DFT results

Calculations on SrAuSi in P-6m2 with SevenNet-l3i5 (machine-learned potential) yield an elastic stiffness c44 of 21.37 GPa, a Poisson's ratio (Voigt–Reuss–Hill average) of 0.342, a longitudinal sound speed in the polycrystalline material of 3.572 km/s, a transverse elastic wave velocity in the polycrystal of 1.753 km/s and an elastic Debye temperature θD of 199.9 K.

With PET-OMAD-S (machine-learned potential), we obtain for NbMoB4 in P6/mmm ((1+1) SL) an elastic stiffness c44 of 191.2 GPa, a Poisson's ratio (Voigt–Reuss–Hill average) of 0.230, a longitudinal sound speed in the polycrystalline material of 8.310 km/s, a transverse elastic wave velocity in the polycrystal of 4.923 km/s and an elastic Debye temperature θD of 785.1 K.

With MACE-MPA-0 (machine-learned potential), we obtain for TlRbLi2TeSe in P4mm ((1+1) SL) an elastic stiffness c44 of 1.17 GPa, a maximum zone-centre vibrational frequency of the computational cell of 318.5 cm⁻¹ and a Poisson's ratio (Voigt–Reuss–Hill average) of 0.340.

Calculations on Cs2MoI3Br3 in P-3m1 ((2+2) SL) with PET-OMat-S (machine-learned potential) yield an elastic stiffness c44 of 0.47 GPa and a Poisson's ratio (Voigt–Reuss–Hill average) of 0.329.

Calculations on BaPdAgBiSb in P4/nmm ((1+1) SL) with PET-MAD-S 1.6 (machine-learned potential) yield an elastic stiffness c44 of 27.79 GPa, a maximum zone-centre vibrational frequency of the computational cell of 169.6 cm⁻¹, a Poisson's ratio (Voigt–Reuss–Hill average) of 0.322, a longitudinal sound speed in the polycrystalline material of 3.296 km/s, a transverse elastic wave velocity in the polycrystal of 1.688 km/s and an elastic Debye temperature θD of 188.3 K.

Calculations on ZnCrN2 in P6_3mc with PET-OMat-S (machine-learned potential) yield an elastic stiffness c44 of 76.62 GPa, a maximum zone-centre vibrational frequency of the computational cell of 810.9 cm⁻¹, a Poisson's ratio (Voigt–Reuss–Hill average) of 0.280, a longitudinal sound speed in the polycrystalline material of 8.031 km/s, a transverse elastic wave velocity in the polycrystal of 4.437 km/s and an elastic Debye temperature θD of 700.0 K.

Calculations on TaWN in P4/nmm with PET-OMat-S (machine-learned potential) yield an elastic stiffness c44 of 130.0 GPa, a maximum zone-centre vibrational frequency of the computational cell of 611.3 cm⁻¹, a Poisson's ratio (Voigt–Reuss–Hill average) of 0.286, a longitudinal sound speed in the polycrystalline material of 5.640 km/s, a transverse elastic wave velocity in the polycrystal of 3.085 km/s and an elastic Debye temperature θD of 439.4 K.

Calculations on Ti3Mn3O in P-31m ((2+2) SL) with MACE-MPA-0 (machine-learned potential) yield an elastic stiffness c44 of 42.09 GPa, a Poisson's ratio (Voigt–Reuss–Hill average) of 0.354, a longitudinal sound speed in the polycrystalline material of 5.250 km/s, a transverse elastic wave velocity in the polycrystal of 2.495 km/s and an elastic Debye temperature θD of 333.5 K.